Simulation summary

1. orthorhombic Ru2TiAl (Pmma, no. 51), (001) slab: RPBE adsorption energy of whole CO in RPBE -1.79 eV
2. orthorhombic CoAlSi (Pnma, no. 62): r²SCAN net moment 0.00 μB/atom
3. Cs3K(TeO3)2 (P-3m1): r2SCAN+rVV10 mean electron mass 1.47 m_e
4. orthorhombic AgIn3Se5 (C222_1, no. 20): r2SCAN+rVV10 volume 28.2 Å³/atom
5. orthorhombic LiMg4CoF12 (P2_12_12, no. 18): r²SCAN energy of formation -3.38 eV/atom
6. Na2MgPd2 (I4/mmm), (001) surface: r²SCAN work function 2.64 eV
7. Li2CaMgAl2N4 (P1): DD-r2SCANH calculated band gap 5.15 eV
8. scheelite HfGeO4, interstitial Au (Au_i): r2SCAN, against HSE06's band edges defect's donor level, below the conduction-band bottom 2.30 eV, defect's acceptor level, above the valence-band top 4.17 eV, defect's deepest level, from the nearer band edge 2.30 eV
9. monoclinic Ni4Pt5 (C2/m, no. 12), (11-3) slab: r²SCAN (remark: on (11−3), O next to Ni and Pt, H to Pt) energy of H2O's fragments side by side in r2SCAN -0.64 eV
10. orthorhombic CsAuTlIn3 (Cmcm, no. 63): r2SCAN+rVV10 shear modulus 15 GPa, Young's modulus 39 GPa
11. monoclinic Li4Sc3Zr7Ir8Cu3Sn6Sb4 (Cm, no. 8): r²SCAN bulk modulus 137 GPa
12. monoclinic Cu2HfO3 (Cm, no. 8), (11-1) slab: r²SCAN (remark: may be polar) surface energy 1.00 J/m2